We ran r²SCAN+rVV10 on SrTiO3 perovskite ((001) film clamped to the lattice of SrIrO3, space group Ima2, pseudocubic axes a ≤ b) (remark: not checked against measurements; the cell is polar, so this may be a frozen ferroelectric's response; omits the quantum motion that keeps real SrTiO3 non-polar) and found that its formal-charge ionic polarization is 16.7 μC/cm². We ran DFT (LDA) on anatase TiO2:B,F (1 B replacing Ti, 1 F replacing O, 8-formula-unit cell) (lowest-energy configuration found, zero stress, space group P1, axes of the ideal anatase cell with a ≤ b) (remark: not checked against measurements; the cell is polar, so this may be a frozen ferroelectric's response; includes local shifts around the defects) and found that its formal-charge ionic polarization is 22.6 μC/cm². When a (100) superlattice of rutile TiO2 and SnO2 (5 and 1 cation planes in turn, stress-free, space group P2/m, the ideal rutile cell's axes) is calculated with DFT (LDA) (remark: not checked against measurements; the rutile cell can't hold a distortion that may lower it; functionals disagree on whether it's polar; undoped rutile TiO2 comes out much too soft), the formal-charge ionic polarization is 0.0 μC/cm². We ran DFT-PBEsol on perovskite SrTiO3 with 1 Ti vacancy and 2 O vacancies in 8 formula units (lowest arrangement found, stress-free, space group P1, pseudocubic axes a ≤ b ≤ c) (remark: not checked against measurements; the cell is polar, so this may be a frozen ferroelectric's response; omits the quantum motion that keeps real SrTiO3 non-polar; includes local shifts around the defects) and found that its formal-charge ionic polarization is 13.4 μC/cm². We ran DFT (LDA) on Hf-doped CaTiO3 perovskite (3 Hf replacing Ti per 8 f.u.) (SG P1, 1 SQS cell, unstressed, pc axes a ≤ b ≤ c) (remark: not checked against measurements; the cell is polar, so this may be a frozen ferroelectric's response; includes local shifts around the defects) and found that its formal-charge ionic polarization is 4.7 μC/cm². When TiO2:Sc,F (rutile, 2 Sc_Ti + 2 F_O in 8 f.u.) (energetically most favorable arrangement found, stress-free (P1), referred to the ideal rutile cell with a ≤ b) is calculated with DFT-PBEsol (remark: not checked against measurements; the cell is polar, so this may be a frozen ferroelectric's response; undoped rutile TiO2 comes out much too soft; includes local shifts around the defects), the formal-charge ionic polarization is 17.0 μC/cm². When SrTiO3 in the perovskite structure with 1 Nb and 1 N substituting for Ti and O, respectively, per 8 f.u. (stress-free P1 cell, most stable ordering found, pseudocubic frame with a ≤ b ≤ c) is calculated with DFT (LDA) (remark: not checked against measurements; the cell is polar, so this may be a frozen ferroelectric's response; omits the quantum motion that keeps real SrTiO3 non-polar; includes local shifts around the defects), the formal-charge ionic polarization is 11.8 μC/cm². When anatase TiO2:Gd,H (1 Gd replacing Ti, 1 interstitial H, 8-formula-unit cell) (lowest-energy configuration found, zero stress, space group P1, axes of the ideal anatase cell with a ≤ b) is calculated with DFT (LDA) (remark: not checked against measurements; the cell is polar, so this may be a frozen ferroelectric's response; includes local shifts around the defects), the formal-charge ionic polarization is 6.3 μC/cm². We ran DFT (LDA) on a coherent, periodic (001) multilayer of perovskite-phase SrTiO3 and CaZrO3 (1 and 1 cation planes in turn, stress-free, space group Pc, pseudocubic axes a ≤ b) (remark: not checked against measurements; the cell is polar, so this may be a frozen ferroelectric's response; omits the quantum motion that keeps real SrTiO3 non-polar) and found that its formal-charge ionic polarization is 21.1 μC/cm². We ran r²SCAN+rVV10 on TiO2:Pb (rutile, 1 Pb_Ti + 1 V_O in 16 f.u.) (lowest-energy config. found, stress = 0, SG Cm, ideal rutile axes, a ≤ b) (remark: not checked against measurements; the rutile cell is partly reconstructed; the rutile cell can't hold a distortion that may lower it; the cell is polar, so this may be a frozen ferroelectric's response; undoped rutile TiO2 comes out much too soft; includes local shifts around the defects) and found that its formal-charge ionic polarization is 10.2 μC/cm². We ran r²SCAN+rVV10 on PbTiO3 perovskite (Amm2 phase, (001) film biaxially strained by 0%, pseudocubic setting with a ≤ b) (remark: not checked against measurements; the cell is polar, so this may be a frozen ferroelectric's response) and found that its formal-charge ionic polarization is 44.8 μC/cm². We ran DFT-PBEsol on rutile TiO2 with 1 Be for Ti and 2 interstitial H in 8 formula units (lowest arrangement found, stress-free, space group P1, the ideal rutile cell's axes a ≤ b) (remark: not checked against measurements; the rutile cell is partly reconstructed; the cell is polar, so this may be a frozen ferroelectric's response; undoped rutile TiO2 comes out much too soft; includes local shifts around the defects) and found that its formal-charge ionic polarization is 15.6 μC/cm². When a superlattice built from repeated rutile TiO2/SiO2 (110) bilayers (1 and 1 cation planes in turn, stress-free, space group Pmm2, the ideal rutile cell's axes a ≤ b) is calculated with r²SCAN+rVV10 (remark: not checked against measurements; the cell is polar, so this may be a frozen ferroelectric's response; undoped rutile TiO2 comes out much too soft), the formal-charge ionic polarization is 6.4 μC/cm². We ran DFT-PBEsol on rutile TiO2 with 1 Sn for Ti in 8 formula units ((001) film at +2% biaxial strain, space group P1, the ideal rutile cell's axes a ≤ b) (remark: not checked against measurements; functionals disagree on whether it's polar; the cell is polar, so this may be a frozen ferroelectric's response; undoped rutile TiO2 comes out much too soft; includes local shifts around the defects) and found that its formal-charge ionic polarization is 5.4 μC/cm². We ran DFT (LDA) on anatase-type TiO2 containing 1 oxygen vacancy and 2 Ti-site Nd for every 16 formula units (lowest-energy configuration found, zero stress, space group P1, axes of the ideal anatase cell with a ≤ b) (remark: not checked against measurements; the cell is polar, so this may be a frozen ferroelectric's response; includes local shifts around the defects) and found that its formal-charge ionic polarization is 7.7 μC/cm². We ran r²SCAN+rVV10 on anatase-phase TiO2 doped with 1 Ti-site and 1 interstitial Mg per 8-formula-unit cell (lowest-energy configuration found, zero stress, space group P1, axes of the ideal anatase cell with a ≤ b) (remark: not checked against measurements; the cell is polar, so this may be a frozen ferroelectric's response; includes local shifts around the defects) and found that its formal-charge ionic polarization is 8.4 μC/cm². We ran r²SCAN+rVV10 on Hf-doped rutile TiO2 (1 Hf replacing Ti in 8 formula units) (coherent (110) epitaxy on SnO2, film symmetry Cm, indexed on the ideal rutile cell with a ≤ b) (remark: not checked against measurements; functionals give different space groups; for one orientation of the dopants; the cell is polar, so this may be a frozen ferroelectric's response; undoped rutile TiO2 comes out much too soft; includes local shifts around the defects) and found that its formal-charge ionic polarization is 21.6 μC/cm². We ran DFT (LDA) on rutile-type TiO2 with 1 Al and 1 Ta substituted on the Ti sublattice per 8-formula-unit cell (IrO2-clamped (110) epitaxial film, most stable arrangement identified, space group Cm, ideal rutile axis convention with a ≤ b) (remark: not checked against measurements; for one orientation of the dopants; the cell is polar, so this may be a frozen ferroelectric's response; undoped rutile TiO2 comes out much too soft; includes local shifts around the defects) and found that its formal-charge ionic polarization is 28.4 μC/cm². We ran DFT (LDA) on rutile TiO2 with 2 Al for Ti and 1 O vacancy in 16 formula units (lowest arrangement found, (110) film strained 50% of the way to the lattice of RuO2, space group Cm, the ideal rutile cell's axes a ≤ b) (remark: not checked against measurements; the rutile cell can't hold a distortion that may lower it; for one orientation of the dopants; the cell is polar, so this may be a frozen ferroelectric's response; undoped rutile TiO2 comes out much too soft; includes local shifts around the defects) and found that its formal-charge ionic polarization is 12.9 μC/cm². We ran DFT (LDA) on Zr-doped BaTiO3 perovskite (4 Zr replacing Ti per 8 f.u.) (a single unstressed quasirandom cell of Cc symmetry, pseudocubic lattice parameters a ≤ b ≤ c) (remark: not checked against measurements; the cell is polar, so this may be a frozen ferroelectric's response; includes local shifts around the defects) and found that its formal-charge ionic polarization is 11.9 μC/cm². When CaTiO3 in the perovskite structure with 2 Y and 2 Al substituting for Ca and Ti, respectively, per 8 f.u. (SG P1, 1 SQS cell, unstressed, pc axes a ≤ b ≤ c) is calculated with DFT-PBEsol (remark: not checked against measurements; the perovskite cell's tilts and polarity may come from its cation order; the cell is polar, so this may be a frozen ferroelectric's response; includes local shifts around the defects), the formal-charge ionic polarization is 9.4 μC/cm². When a perovskite BaTiO3 supercell of 8 formula units with 1 Ti replaced by Al and another 1 by Ta (most stable configuration found, fully relaxed, monoclinic Cm, pseudocubic a ≤ b ≤ c) is calculated with DFT (LDA) (remark: not checked against measurements; the cell is polar, so this may be a frozen ferroelectric's response; includes local shifts around the defects), the formal-charge ionic polarization is 9.9 μC/cm². We ran r²SCAN+rVV10 on perovskite SrTiO3 (stress-free, space group Cc, pseudocubic axes a ≤ b ≤ c) (remark: not checked against measurements; functionals disagree on whether it's polar; the soft mode is very sensitive to the pseudopotentials; the cell is polar, so this may be a frozen ferroelectric's response; its symmetry isn't settled; omits the quantum motion that keeps real SrTiO3 non-polar) and found that its formal-charge ionic polarization is 8.6 μC/cm². We ran DFT-PBEsol on anatase TiO2 co-doped with 1 In and 1 Sb on Ti sites per 8 formula units (lowest-energy configuration found, zero stress, space group P1, axes of the ideal anatase cell with a ≤ b) (remark: not checked against measurements; the cell is polar, so this may be a frozen ferroelectric's response; includes local shifts around the defects) and found that its formal-charge ionic polarization is 3.9 μC/cm².